According to DD-RSH-CAM, interstitial C in α-As2Te3 [C2/m] has a distance between C and its nearest neighbor As in the +4 charge state of 1.95 angstrom, a distance between C and its nearest neighbor As in the +2 charge state of 1.92 angstrom, a distance between C and its nearest neighbor As in the +1 charge state of 1.90 angstrom and a distance between C and its nearest neighbor As in the 0 charge state of 2.05 angstrom.